DFT results

crystal, symmetry, case, method, remark, result
PtSiTi, F-43m, +0.5% uniaxial strain along [001], RPBE, -, V/N 17.4 Å3/atom
SnSi5C6, P3m1, -, DFT-PBEsol, -, theoretical band-gap energy 0.62 eV
Sc2AlN3, I4/mmm, +2.4% biaxial strain in the (110) plane, DFT-PBE, -, a 3.142 angstrom; unit cell dimension c 13.38 angstrom; density ρ 3.999 g/cc; ⟨d_NN⟩ 2.143 angstrom; minimum distance from Al to its nearest neighbors 2.126 angstrom; maximum distance from Al to its first-shell neighbors 2.263 angstrom
PbTa3, Pm-3n, -, PET-OMAD-S (machine-learned potential), -, ΔE_f 0.25 eV per atom
SbSc5Se4Te5, Cm, -, DFT (LDA), -, ΔE_f -1.21 eV per atom
CdHgTe2, R3m, -, PBE+D3(BJ), -, ΔE_f -0.22 eV per atom
PbHgSe2, R-3m, -, revTPSS, doubtful: it includes the strain energy of another functional's geometry, ΔE_f -0.29 eV per atom
Cd2Zn6S7Se, Cm, +1.5% biaxial strain in the (010) plane, DFT-PBEsol, -, m_h* (harmonic average over directions) 0.406 mₑ; energy relative to the unstrained structure 3.317 meV atom⁻¹; average in-plane stress (tensile positive) 1.821 GPa
SnGe2Te3, P1, P1 order with 50% unlike pairs, PET-OMat-S (machine-learned potential), -, V/N 30.1 Å3/atom
Hf2Ti2C3N, R-3m, +3% uniaxial strain along [0001], DFT-PBE, -, mean density of states in a window of roughly ±0.2 eV centred on E_F 0.159 states/eV per atom; energy relative to the unstrained structure 13.61 meV atom⁻¹; σ_uniaxial (tensile > 0) 13.03 GPa
InMn2NaTe4, I-42m, +3% uniaxial strain along [110], DFT-r2SCAN, doubtful, m_h* (harmonic average over directions) 1.732 mₑ
CoPtSi2, P4mm, -, DFT (LDA), doubtful, mean density of states in a window of roughly ±0.2 eV centred on E_F 0.486 states/eV per atom